Calculated properties

Pt3GaSi5 (space group Pmn21) was studied in DFT (r2SCAN), where its rigidity modulus equals 70 GPa and its elastic modulus (E) equals 181 GPa.
Within DFT (PBEsol), TiMo7N12 (space group Cm) is found to have a rigidity modulus of 146 GPa and an elastic modulus (E) of 363 GPa.
Within DFT (r2SCAN), PrRhS3 (space group Cmcm) is found to have a rigidity modulus of 57 GPa and an elastic modulus (E) of 145 GPa.
Within r2SCAN+rVV10, CsBa3(CN2)(N3)F4 (space group P-42m) is found to have a rigidity modulus of 16 GPa and an elastic modulus (E) of 42 GPa.
Within r2SCAN+rVV10, As2SeS2 (space group P21/c) is found to have a rigidity modulus of 15 GPa and an elastic modulus (E) of 37 GPa.
Within DFT (r2SCAN), Zn4HfTe6 (space group P-3m1) is found to have a rigidity modulus of 13 GPa and an elastic modulus (E) of 33 GPa.
K2Na2GaVN4 (space group P21/c) was studied in DFT (r2SCAN), where its rigidity modulus equals 29 GPa and its elastic modulus (E) equals 74 GPa.
Within DFT (r2SCAN), ordered Mg0.125Zn0.875O (space group P3m1) is found to have a rigidity modulus of 43 GPa and an elastic modulus (E) of 117 GPa.
Al4IrF15 (space group R-3c) was studied in DFT (r2SCAN), where its rigidity modulus equals 58 GPa and its elastic modulus (E) equals 126 GPa.
ordered Rb0.5Li0.5ScO2 (space group P63/mmc) was studied in r2SCAN+rVV10, where its rigidity modulus equals 67 GPa and its elastic modulus (E) equals 169 GPa.
orthorhombic perovskite barium hafnium sulfide was studied in DFT (r2SCAN), where its rigidity modulus equals 39 GPa and its elastic modulus (E) equals 101 GPa.
When Si3N4 (phase not stated) is measured, the shear modulus is 123 GPa (isotropic average). When Si3N4 (β, P63/m) is measured, the Young's modulus is 315 GPa (ceramic, material C, hardness 14.5 GPa). silicon nitride (space group C2/m) was studied in DFT (r2SCAN), where its rigidity modulus equals 77 GPa and its elastic modulus (E) equals 185 GPa.
Within r2SCAN+D4, 1T-titanium(IV) sulfide is found to have a rigidity modulus of 29 GPa and an elastic modulus (E) of 70 GPa.
Fe2P (space group R-3m) was studied in DFT (r2SCAN), where its rigidity modulus equals 51 GPa and its elastic modulus (E) equals 132 GPa.
Within DFT (r2SCAN), Li2SrB14 (space group P4/mbm) is found to have a rigidity modulus of 116 GPa and an elastic modulus (E) of 278 GPa.
W3Ir2Pt3 (space group Amm2) was studied in DFT (r2SCAN), where its rigidity modulus equals 160 GPa and its elastic modulus (E) equals 413 GPa.